Within hybrid DFT (HSE06), Ba3Au2Sn2 (C2/m) is found to have a calculated band gap of 0.00 eV.

Within hybrid DFT (HSE06), monoclinic C12H14Cl2 (P21/c) is found to have a calculated band gap of 2.93 eV.

monoclinic AlTeBr (P21/c) was studied in r²SCAN+rVV10, where its calculated band gap equals 3.18 eV.

orthorhombic BaHoAgSe3 (Cmcm) was studied in hybrid DFT (HSE06) (remark: 4f levels left out), where its calculated band gap equals 2.03 eV.

Within hybrid DFT (HSE06), orthorhombic NaPbBi (Cmc21) is found to have a calculated band gap of 0.00 eV.

Within hybrid DFT (HSE06), rhombohedral SrZrAs2 (R-3m) is found to have a calculated band gap of 0.00 eV.

triclinic C10H9CuN2O8 (P-1) was studied in hybrid DFT (HSE06), where its calculated band gap equals 2.18 eV.

orthorhombic Al4CO4 (Cmc21) was studied in GW (G₀W₀@r²SCAN), where its calculated band gap equals 6.25 eV.

tetragonal SrNi2Ge2 (I4/mmm) was studied in DFT (r2SCAN), where its calculated band gap equals 0.00 eV. When SrNi2Ge2 (I4/mmm) is measured, the band gap is 0 eV (ThCr2Si2 type, a metal, no gap).

monoclinic MgCd2O3 (Cc) was studied in hybrid DFT (HSE06), where its calculated band gap equals 2.01 eV.

Within hybrid DFT (HSE06), rhombohedral LiCdSI (R3m) is found to have a calculated band gap of 2.77 eV.

Within hybrid DFT (HSE06), YNbON2 (P1) is found to have a calculated band gap of 2.32 eV.

triclinic Sr2ZnIrO6 (P-1) was studied in DFT (r2SCAN), where its calculated band gap equals 0.60 eV.

Within hybrid DFT (HSE06), tetragonal SrMg30NiO32 (P4/mmm) is found to have a calculated band gap of 5.56 eV.

monoclinic C12H15NO5S (P21) was studied in r²SCAN+rVV10, where its calculated band gap equals 4.61 eV.

Within hybrid DFT (HSE06), monoclinic Cs2KCu2Cl6 (C2/m) is found to have a calculated band gap of 0.15 eV.

Within hybrid DFT (HSE06), triclinic Sr2Ca6Mn7TiO24 (P1) is found to have a calculated band gap of 1.83 eV.

RaPb(BO3)2 (R-3) was studied in hybrid DFT (HSE06), where its calculated band gap equals 3.44 eV.

Within hybrid DFT (HSE06), Sr6Sb3As (P21/c) is found to have a calculated band gap of 1.37 eV.

Within hybrid DFT (HSE06), monoclinic CrP4 (Cc) is found to have a calculated band gap of 0.00 eV.

tetragonal BiGaRuO6 (P42nm) was studied in hybrid DFT (HSE06), where its calculated band gap equals 1.08 eV.

tetragonal LaPrO2Te (I4mm) was studied in DFT (r2SCAN) (remark: 4f levels left out), where its calculated band gap equals 2.25 eV.

Within hybrid DFT (HSE06), monoclinic NpHf2Se6 (C2/m) is found to have a calculated band gap of 1.68 eV.

Within hybrid DFT (HSE06), orthorhombic Cs2Ag2HfTe4 (C222) is found to have a calculated band gap of 2.10 eV.